Calculated properties

crystal & case & functional & remark & adsorption energy (negative if bound) [eV] \\
\hline
H2 on amorphous SiO2 with 4.1 OH/nm² & 0.69 intact molecules per nm² & rev-vdW-DF2//r²SCAN+rVV10 & the same calculation in r2SCAN+rVV10 missed its lab check; one small patch, and a learned potential made the glass; the surface is metastable, as it has a lower form & -0.12 \\